HSE06 run on CdMnSn (P4/nmm) (remark: not the ground state; doubtful: it includes the strain energy of another functional's geometry) finished: heat of formation = 0.02 eV/atom
LDA run on Pt6InAl (P4/mmm) (remark: doubtful: it includes the strain energy of another functional's geometry) finished: heat of formation = -0.53 eV/atom
r2SCAN run on MoNiGa (I4mm), on the lattice of TaNiGa finished: lowest Γ-point phonon frequency excluding acoustic modes (imaginary reported as negative) = 141.4 1/cm
rVV10 run on Hf2SnS4TeSe (Cm), applied [100]–[010] shear of +3.38% finished: lowest Γ-point phonon frequency excluding acoustic modes (imaginary reported as negative) = 37.91 1/cm
HSE06+BSE run on LiSrBi (P6_3/mmc) finished: median optical transition energy E_med = 2.684 eV
PET-MAD-S 1.6+D3(BJ) (machine-learned potential) run on Rb5AuI4 (I4/mmm) finished: bulk elastic modulus = 11 GPa
PET-OMat-S (machine-learned potential) run on ScAlN2 (P4/mmm), at 4.5 GPa finished: volume per atom = 10.0 Å3/atom
r2SCAN run on Al2SSe2 (Cm) finished: volume per atom = 24.1 Å3/atom